HSE06 run on CuAuBi2Te6 (Cm, No. 8) finished: calculated band gap = 0.6 eV
DD-RSH-CAM run on Pb2ZrSnO6 (Pmm2) (remark: doubtful: the k-points may have missed a band edge, or a crossing of bands) finished: calculated band gap = 4.6 eV
HSE06+D3 run on C10H6Te2 (P-1) finished: calculated band gap = 2.8 eV
HSE06 run on Pb2Sn6Se7S (Cm, No. 8), +2% biaxial strain in the (010) plane, other dimensions held finished: calculated band gap = 0.9 eV
HSE06 run on SnGe4Se5 (C2/m, No. 12), +1% uniaxial strain along [100] finished: calculated band gap = 0.0 eV
r2SCAN run on La4Ni6Au2SiGe7 (I-42m, No. 121), +2% biaxial strain in the (001) plane, other dimensions held finished: calculated band gap = 0.0 eV
HSE06 run on Sn3S (Pmm2, No. 25), +1% biaxial strain in the (001) plane finished: calculated band gap = 0.0 eV
sX-LDA run on Sn2Ge5S7 (R-3m, No. 166) finished: calculated band gap = 0.0 eV